Calculated properties

| formula | space group | system | theory | substitution energy [eV] |
|---|---|---|---|---|
| ScGe₂SbTe₅ | P3m1, no. 156 | indium substitutional on germanium (In_Ge) (site 2 of 2), 1-in-8 replacement | rVV10 | -0.14 |
| SnSi₂Ge₃ | P3m1, no. 156 | boron substitutional on silicon (B_Si) (site 2 of 2), 1-in-8 replacement | PET-MAD-S 1.6 (machine-learned potential) | 0.97 |